Within r2SCAN + Landauer transport, O at the asymmetric 35.4° grain boundary (1 -4 1)/(-11 -4 5) (Σ27) in bcc Mo (lowest arrangement found, 3.17 solute atoms per nm²) (remark: this method missed its lab check on pure metals' clean boundaries; the solute changed the boundary's structure) is found to have an impurity-induced excess boundary resistance (resistance × area) of 0.126 fΩ m², a specific resistance of 1.07 fΩ m², an average reflection probability R for electrons incident from the (1 -4 1) grain of 57.0 %, an average reflection probability R for electrons incident from the (-11 -4 5) grain of 56.3 % and a specific Landauer conductance (per unit area) of 0.5289 ×10¹⁵ S/m².